crystal & theory & remark & Schottky barrier height for electrons [eV] & Schottky barrier height for holes [eV] \\
\hline
Nb$_{3}$Sn(110) on FeP$_{2}$(010) & r2SCAN+rVV10 with HSE06 band edges & this method failed a lab check: a barrier's change between two metals on one substrate & 0.330 & 1.28 \\
P63/mmc AuSn(10-10) on P-3m1 SrZn2P2(0001) & r2SCAN+rVV10 with HSE06 band edges & this method failed a lab check: a barrier's change between two metals on one substrate & 0.926 & 0.520 \\